GdNaRb2Cl6 (space group No. 14) by r2SCAN+rVV10 => cell volume per atom 29.2 Å³/atom